Computed values

zirconium arsenide (Zr3As) (P4_2/n), (120) facet | r2SCAN | electron work function 3.5 eV
erbium rhodium telluride (Er5Rh2Te2) (Cmce), (100) facet | r2SCAN+rVV10 | electron work function 3.9 eV
scandium magnesium silicide (ScMg2Si2) (P4/mbm), (112) facet | r2SCAN | electron work function 4.3 eV
Mo3Sb (Pm-3n), (110) surface | r2SCAN | electron work function 4.4 eV
magnesium hafnium nitride (Mg5Hf13N16) (P2/m), (001) facet | r2SCAN | electron work function 4.4 eV
copper sulfide (Cu3S2) (R-3m), (0001) facet | PBEsol | electron work function 5.6 eV
Lu3MgAs3Te (P-3m1), (0001) facet | r2SCAN+rVV10 | electron work function 6.1 eV
scandium germanide (ScGe2) (Cmcm), (150) facet | LDA | electron work function 4.4 eV
thorium titanium nitride (ThTiN2) (Pmmn), (001) facet | r2SCAN | electron work function 2.1 eV
nickel silicide (Ni7Si) (P4/mmm), (112) facet | r2SCAN | electron work function 4.6 eV
Nb10ZnAl4 intermetallic (I4/m), (310) facet | r2SCAN | electron work function 4.6 eV
KNa7 (Fm-3m), (110) surface | r2SCAN | electron work function 2.6 eV